DFT results

At the r2SCAN+rVV10 level, monoclinic Ba₂HOAt in #12 shows a rms displacement at 298 K (Ba, a) of 0.120 Å, a rms displacement at 298 K (Ba, b) of 0.110 Å, a rms displacement at 298 K (Ba, c) of 0.120 Å, a rms displacement at 298 K (O, a) of 0.122 Å, a rms displacement at 298 K (O, b) of 0.119 Å and a rms displacement at 298 K (O, c) of 0.123 Å.
According to r2SCAN, LiNbO3-type zinc metatitanate has a rms displacement at 298 K (Zn, c) of 0.093 Å, a rms displacement at 298 K (Zn, perpendicular to c) of 0.077 Å, a rms displacement at 298 K (Ti, c) of 0.062 Å, a rms displacement at 298 K (Ti, perpendicular to c) of 0.064 Å, a rms displacement at 298 K (O, c) of 0.080 Å and a rms displacement at 298 K (O, perpendicular to c) of 0.074 Å.
At the r2SCAN+U level, Ni2Co3O8 in P-1 shows a rms displacement at 298 K (O, a) of 0.066 Å, a rms displacement at 298 K (O, b) of 0.068 Å and a rms displacement at 298 K (O, c) of 0.069 Å.
At the r2SCAN level, MgZrPd2Sb2 in I-42d shows a rms displacement at 298 K (Mg, c) of 0.098 Å, a rms displacement at 298 K (Mg, perpendicular to c) of 0.100 Å, a rms displacement at 298 K (Zr, c) of 0.071 Å, a rms displacement at 298 K (Zr, perpendicular to c) of 0.070 Å, a rms displacement at 298 K (Pd, c) of 0.080 Å and a rms displacement at 298 K (Pd, perpendicular to c) of 0.079 Å.
At the r2SCAN level, monoclinic Ti₂GeSi in #11 shows a rms displacement at 298 K (Si, a) of 0.065 Å, a rms displacement at 298 K (Si, b) of 0.061 Å and a rms displacement at 298 K (Si, c) of 0.069 Å.
According to r2SCAN+U, monoclinic ZrMoO₄ in #12 has a rms displacement at 298 K (O, a) of 0.080 Å, a rms displacement at 298 K (O, b) of 0.081 Å and a rms displacement at 298 K (O, c) of 0.070 Å.
According to r2SCAN+rVV10, Sr3TaAs3O in Pnma has a rms displacement at 298 K (As, a) of 0.103 Å, a rms displacement at 298 K (As, b) of 0.100 Å, a rms displacement at 298 K (As, c) of 0.103 Å, a rms displacement at 298 K (O, a) of 0.087 Å, a rms displacement at 298 K (O, b) of 0.098 Å and a rms displacement at 298 K (O, c) of 0.102 Å.
At the r2SCAN level, monoclinic Ca₂MgMoO₆ in #14 shows a rms displacement at 298 K (Mo, a) of 0.059 Å, a rms displacement at 298 K (Mo, b) of 0.058 Å, a rms displacement at 298 K (Mo, c) of 0.057 Å, a rms displacement at 298 K (O, a) of 0.081 Å, a rms displacement at 298 K (O, b) of 0.080 Å and a rms displacement at 298 K (O, c) of 0.081 Å.
According to r2SCAN+rVV10, CrMoS4 in P-6m2 has a rms displacement at 298 K (Cr, c) of 0.095 Å, a rms displacement at 298 K (Cr, perpendicular to c) of 0.071 Å, a rms displacement at 298 K (Mo, c) of 0.086 Å, a rms displacement at 298 K (Mo, perpendicular to c) of 0.057 Å, a rms displacement at 298 K (S, c) of 0.092 Å and a rms displacement at 298 K (S, perpendicular to c) of 0.078 Å.
According to r2SCAN, orthorhombic NbRhSi in #62 has a rms displacement at 298 K (Si, a) of 0.062 Å, a rms displacement at 298 K (Si, b) of 0.059 Å and a rms displacement at 298 K (Si, c) of 0.063 Å.
At the r2SCAN+U level, orthorhombic CuCoF₇ in #74 shows a rms displacement at 298 K (F, a) of 0.123 Å, a rms displacement at 298 K (F, b) of 0.136 Å and a rms displacement at 298 K (F, c) of 0.151 Å.
According to r2SCAN+U, tetragonal MgFeCrO₄ in #91 has a rms displacement at 298 K (O, c) of 0.069 Å and a rms displacement at 298 K (O, perpendicular to c) of 0.069 Å.
According to r2SCAN+U, wolframite-type iron(III) niobate has a rms displacement at 298 K (O, a) of 0.074 Å, a rms displacement at 298 K (O, b) of 0.075 Å and a rms displacement at 298 K (O, c) of 0.072 Å.
At the r2SCAN level, tetragonal Ag₂MnSnS₄ in #82 shows a rms displacement at 298 K (Ag, c) of 0.195 Å, a rms displacement at 298 K (Ag, perpendicular to c) of 0.185 Å, a rms displacement at 298 K (Mn, c) of 0.129 Å, a rms displacement at 298 K (Mn, perpendicular to c) of 0.137 Å, a rms displacement at 298 K (Sn, c) of 0.113 Å and a rms displacement at 298 K (Sn, perpendicular to c) of 0.114 Å.
According to r2SCAN, AgCuS in Pnma has a rms displacement at 298 K (S, a) of 0.130 Å, a rms displacement at 298 K (S, b) of 0.119 Å and a rms displacement at 298 K (S, c) of 0.116 Å.
According to r2SCAN, orthorhombic CaMgAg in #62 has a rms displacement at 298 K (Ca, a) of 0.117 Å, a rms displacement at 298 K (Ca, b) of 0.120 Å, a rms displacement at 298 K (Ca, c) of 0.118 Å, a rms displacement at 298 K (Mg, a) of 0.122 Å, a rms displacement at 298 K (Mg, b) of 0.122 Å and a rms displacement at 298 K (Mg, c) of 0.117 Å.